Calculated properties

compound & space group & system & functional & remark & result \\
\hline
ScPdIn2 & C2/m & (110) surface, 9.0 Å film & r2SCAN meta-GGA & - & mean distance to the nearest neighbour 2.818 Å; distance between the film's outermost nuclei 7.417 Å; shortest distance between two atoms 2.656 Å \\
CsCdTlCl$_{6}$(11$\bar{2}$0) surface & P312, #149 & film 10.2 angstroms in thickness & HSE06 hybrid DFT & - & mean distance to the nearest neighbour 2.618 Å; distance between the film's outermost nuclei 9.939 Å; shortest distance between two atoms 2.390 Å \\
Ti$_{2}$PtCuAl$_{2}$(11$\bar{2}$0) surface & P$\bar{6}$m2, #187 & film 8.7 angstroms in thickness & r2SCAN meta-GGA & - & mean distance to the nearest neighbour 2.567 Å; distance between the film's outermost nuclei 7.007 Å; shortest distance between two atoms 2.432 Å \\
Hf$_{2}$Mn$_{3}$Ge(10$\bar{1}$0) surface & P6$_{3}$/mmc, #194 & film 8.5 angstroms in thickness & DFT (PBEsol) & - & mean distance to the nearest neighbour 2.480 Å; distance between the film's outermost nuclei 7.362 Å; shortest distance between two atoms 2.046 Å \\
Pd2SeS3 & P21 & (100) surface, 17.3 Å film & r2SCAN meta-GGA & - & mean distance to the nearest neighbour 2.214 Å; distance between the film's outermost nuclei 15.97 Å; shortest distance between two atoms 2.073 Å \\
FeSbSe & P21/c & (010) surface, 9.0 Å film & r2SCAN meta-GGA & - & mean distance to the nearest neighbour 2.362 Å; distance between the film's outermost nuclei 7.928 Å; shortest distance between two atoms 2.263 Å \\
MnAl$_{2}$(010) surface & Fddd, #70 & film 5.9 angstroms in thickness & DFT (PBEsol) & - & mean distance to the nearest neighbour 2.509 Å; distance between the film's outermost nuclei 5.124 Å; shortest distance between two atoms 2.466 Å \\
Ni$_{2}$CuIn(100) surface & I$\bar{4}$m2, #119 & film 9.3 angstroms in thickness & r2SCAN meta-GGA & - & mean distance to the nearest neighbour 2.535 Å; distance between the film's outermost nuclei 7.899 Å; shortest distance between two atoms 2.479 Å \\
ZrNbAlC(10$\bar{1}$0) surface & P$\bar{3}$m1, #164 & film 8.3 angstroms in thickness & r2SCAN meta-GGA & - & mean distance to the nearest neighbour 2.338 Å; distance between the film's outermost nuclei 6.968 Å; shortest distance between two atoms 2.138 Å \\
LaRhPdGa2 & P4/nmm & (100) surface, 4.3 Å film & r2SCAN meta-GGA & - & mean distance to the nearest neighbour 2.496 Å; distance between the film's outermost nuclei 3.160 Å; shortest distance between two atoms 2.470 Å \\
CsO3Br & R3m & (11-20) surface, 16.1 Å film & HSE06 hybrid DFT & - & mean distance to the nearest neighbour 1.952 Å; distance between the film's outermost nuclei 15.27 Å; shortest distance between two atoms 1.639 Å \\
Ti$_{4}$Al$_{5}$(110) surface & I4/mmm, #139 & film 12.2 angstroms in thickness & r2SCAN meta-GGA & - & mean distance to the nearest neighbour 2.726 Å; distance between the film's outermost nuclei 10.28 Å; shortest distance between two atoms 2.689 Å \\
MgCoGa$_{2}$(010) surface & P2$_{1}$/c, #14 & film 3.6 angstroms in thickness & r2SCAN meta-GGA & - & mean distance to the nearest neighbour 2.381 Å; distance between the film's outermost nuclei 3.175 Å; shortest distance between two atoms 2.277 Å \\
Sc4Pt2Ag & R-3m & (0001) surface, 22.2 Å film & r2SCAN meta-GGA & - & mean distance to the nearest neighbour 2.779 Å; distance between the film's outermost nuclei 20.60 Å; shortest distance between two atoms 2.726 Å \\
InGa2AlO6 & R-3 & (11-20) surface, 5.2 Å film & HSE06 hybrid DFT & - & mean distance to the nearest neighbour 1.852 Å; distance between the film's outermost nuclei 4.721 Å; shortest distance between two atoms 1.775 Å \\
Ag$_{2}$SnSe$_{3}$(010) surface & Imm2, #44 & film 12.6 angstroms in thickness & r2SCAN meta-GGA & - & mean distance to the nearest neighbour 2.546 Å; distance between the film's outermost nuclei 10.78 Å; shortest distance between two atoms 2.490 Å \\
NaGdSe$_{2}$(11$\bar{2}$0) surface & R$\bar{3}$m, #166 & film 6.2 angstroms in thickness & DFT (PBEsol) & - & mean distance to the nearest neighbour 2.804 Å; distance between the film's outermost nuclei 4.200 Å; shortest distance between two atoms 2.730 Å \\
TaCu$_{2}$Al(110) surface & P4/mmm, #123 & film 6.1 angstroms in thickness & r2SCAN meta-GGA & - & mean distance to the nearest neighbour 2.536 Å; distance between the film's outermost nuclei 4.388 Å; shortest distance between two atoms 2.476 Å \\
TiVCoAl & - & (110) film, approximately 8 Å thick, with Mg on the outermost Al sites & DFT (PBEsol) & - & mean distance to the nearest neighbour 2.401 Å; height between the outermost atoms 8.786 Å; distance from a replaced site to the nearest atom of the rest of the film 2.724 Å \\
Cd5S3Se2 & Imm2 & (100) surface, 8.4 Å film & HSE06 hybrid DFT & - & mean distance to the nearest neighbour 2.513 Å; distance between the film's outermost nuclei 6.937 Å; shortest distance between two atoms 2.470 Å \\
PdSnSe3 & P21/m & sheet, 2 layers & r²SCAN+D3(BJ) & - & mean distance to the nearest neighbour 2.579 Å; height between the outermost atoms 15.52 Å; mean spacing of the layers 9.171 Å \\
TaRh2 & Pnma & (001) surface, 12.3 Å film & r2SCAN meta-GGA & - & mean distance to the nearest neighbour 2.543 Å; distance between the film's outermost nuclei 10.61 Å; shortest distance between two atoms 2.425 Å \\
CaRhN(110) surface & P4/mmm, #123 & film 5.0 angstroms in thickness & r2SCAN meta-GGA & - & mean distance to the nearest neighbour 2.079 Å; distance between the film's outermost nuclei 2.530 Å; shortest distance between two atoms 1.874 Å \\
BaCuSF & - & (100) film, approximately 8 Å thick, with Br on the outermost F sites & DFT (PBEsol) & - & mean distance to the nearest neighbour 2.482 Å; height between the outermost atoms 8.459 Å; distance from a replaced site to the nearest atom of the rest of the film 3.095 Å \\
PbAl$_{2}$TiO$_{6}$(001) surface & C2/c, #15 & film 8.3 angstroms in thickness & HSE06 hybrid DFT & - & mean distance to the nearest neighbour 1.847 Å; distance between the film's outermost nuclei 7.010 Å; shortest distance between two atoms 1.728 Å \\
CrIr & Cmmm & (100) surface, 11.4 Å film & r2SCAN meta-GGA & doubtful & mean distance to the nearest neighbour 2.497 Å; distance between the film's outermost nuclei 11.30 Å; shortest distance between two atoms 2.428 Å \\
ZrNbW2N4 & P-6m2 & (11-20) surface, 4.4 Å film & r2SCAN meta-GGA & - & mean distance to the nearest neighbour 2.028 Å; distance between the film's outermost nuclei 3.041 Å; shortest distance between two atoms 1.990 Å \\
BaMgAuAg(11$\bar{2}$0) surface & R3m, #160 & film 7.1 angstroms in thickness & r2SCAN meta-GGA & - & mean distance to the nearest neighbour 2.890 Å; distance between the film's outermost nuclei 4.878 Å; shortest distance between two atoms 2.661 Å \\
Ba$_{2}$AgCu(010) surface & P2$_{1}$/m, #11 & film 9.3 angstroms in thickness & r2SCAN meta-GGA & - & mean distance to the nearest neighbour 2.963 Å; distance between the film's outermost nuclei 7.218 Å; shortest distance between two atoms 2.611 Å \\
Hf$_{2}$Ni$_{4}$ZnAl(10$\bar{1}$0) surface & P$\bar{3}$m1, #164 & film 10.5 angstroms in thickness & r2SCAN meta-GGA & - & mean distance to the nearest neighbour 2.426 Å; distance between the film's outermost nuclei 9.127 Å; shortest distance between two atoms 2.353 Å \\
Nb4Au & C2/m & (100) surface, 13.4 Å film & r2SCAN meta-GGA & - & mean distance to the nearest neighbour 2.744 Å; distance between the film's outermost nuclei 12.16 Å; shortest distance between two atoms 2.744 Å \\
Hf4TiN5 & I4/m & (100) surface, 14.1 Å film & r2SCAN meta-GGA & - & mean distance to the nearest neighbour 2.151 Å; distance between the film's outermost nuclei 13.54 Å; shortest distance between two atoms 2.047 Å \\